A random O atom in a-InGaZnO (In:Ga:Zn = 3:1:1) (defect-free) was studied in LAK with a full core hole on r2SCAN geometries (remark: such values missed their lab check; a learned potential made the glass), where its site-to-site scatter of the normalized first moment of the O K-edge absorption spectrum (1σ, 32 sites) equals 0.23 eV, its site-averaged O K-edge NEXAFS centroid for the 8 atoms with a first coordination shell of 2 In and 1 Ga (528–548 eV window, 1 eV broadening, calibrated to the experimental peak position of ZnO) equals 538.40 eV, its mean O K-edge centroid energy for O bonded to 2 In, 1 Ga and 1 Zn (3 sites, 528–548 eV window, 1 eV broadening, calibrated against the experimental ZnO peak) equals 538.58 eV, its spectral center of mass of the oxygen K-edge XAS within 528–548 eV, after 1 eV broadening and alignment to the measured ZnO peak, mean over the 5 oxygen sites 3-fold coordinated by indium equals 538.13 eV, its site-averaged O K-edge NEXAFS centroid for the 7 atoms with a first coordination shell of 3 In and 1 Ga (528–548 eV window, 1 eV broadening, calibrated to the experimental peak position of ZnO) equals 538.44 eV and its spectral center of mass of the oxygen K-edge XAS within 528–548 eV, after 1 eV broadening and alignment to the measured ZnO peak, mean over the 4 oxygen sites 4-fold coordinated by indium equals 538.32 eV.